Simulation summary

| Crystal | Space group | Theory | Result |
|---|---|---|---|
| Ti3Nb3Al2C4 | P-3m1 | GGA-PBEsol | lowest optical phonon at the zone centre (negative if imaginary) 71.34 cm⁻¹; resistivity from phonons at 300 K (in the basal plane) 22.39 μΩ cm; resistivity from phonons at 300 K (along c) 230.9 μΩ cm; electron-phonon coupling constant λ 0.250; electrons' mean free path at 300 K 8.997 nm |
| MgTa3B8 | P6/mmm | SevenNet-0 (machine-learned potential) | volume 9.3 Å³/atom |